DFT results

- BiGaSnTe (R3m): HSE06+D3(BJ) (remark: doubtful) computed minimum direct band gap 0.446 eV
- strontium hexafluorogermanate (Fm-3m), (110) facet, 5.9 Å thick: DFT-PBEsol computed minimum direct band gap 5.529 eV
- Rb2PdH4 (P42/mnm), (100) facet, 11.6 Å thick: DFT-HSE06 computed minimum direct band gap 4.091 eV
- BeZn2Se2Te (P3m1): HSE12s computed minimum direct band gap 2.455 eV
- HfPtS4 (C2/m): HSE06+D3(BJ) computed minimum direct band gap 1.993 eV
- trilithium niobate (Pmn21), (110) facet, 8.5 Å thick: HISS computed minimum direct band gap 7.430 eV
- Sc6PtSe5 (C2/m), (010) facet, 5.7 Å thick: DFT-r2SCAN computed minimum direct band gap 0.411 eV
- InSbTe3 (Pnma), sheet, 2L: HISS computed minimum direct band gap 1.530 eV, harmonic average of the effective mass of holes over crystal directions 0.365 m0
- Zn2SeTe (I-42d), (110) facet, 6.2 Å thick: DFT-r2SCAN computed minimum direct band gap 2.277 eV [expt.: bulk ZnSe0.5Te0.5 (alloy, F-43m): band gap 2.3 eV]
- RbTlCdSe2 (C2/m), (010) facet, 6.6 Å thick: PBEsol+D3(BJ) computed minimum direct band gap 1.710 eV
- wurtzite CdSe (P63mc), (10-10) surface, 7.5 Å film: DFT-PBEsol computed minimum direct band gap 1.319 eV [expt.: bulk CdSe (wurtzite, P63mc): band gap 1.75 eV (298 K)]
- LiAuH2 (R-3m), (11-20) facet, 11.0 Å thick: DFT-HSE06 (remark: doubtful: the k-points may have missed a band edge, or a crossing of bands) computed minimum direct band gap 1.885 eV
- MgI2 (P3m1), sheet, 1 layer: evGW0@r2SCAN computed minimum direct band gap 7.092 eV
- HgSnS (P3m1): DFT-HSE06 computed minimum direct band gap 1.103 eV, harmonic average of the effective mass of holes over crystal directions 0.425 m0
- Rb2SrSn2Se4 (C2/m), (010) facet, 8.4 Å thick: TM computed minimum direct band gap 1.341 eV
- CdSn3Se4 (R-3m), (10-10) facet, 4.8 Å thick: HISS computed minimum direct band gap 0.964 eV
- BaScAuS3 (Cmcm), (110) facet, 3.8 Å thick: HISS computed minimum direct band gap 3.002 eV
- SrMgH4 (Cmc21), (010) surface, 13.3 Å film: sX-LDA computed minimum direct band gap 3.574 eV
- Rb2PdO2 (Immm), (010) facet, 9.2 Å thick: HSE12s computed minimum direct band gap 1.740 eV
- In2TeS4 (I4/m), (100) facet, 14.5 Å thick: HLE17 computed minimum direct band gap 1.889 eV
- NaAgF2 (C2/m), (100) facet, 8.2 Å thick: HSEsol computed minimum direct band gap 4.082 eV
- SrScAgTe3 (P21/m), (010) facet, 8.5 Å thick: HISS+SOC computed minimum direct band gap 2.255 eV
- Ca2MgS3 (P-3m1): DFT-PBEsol computed minimum direct band gap 3.212 eV
- CsRbO2Cl (Cm), (010) facet, 9.7 Å thick: DFT-HSE06 (remark: doubtful) computed minimum direct band gap 0.318 eV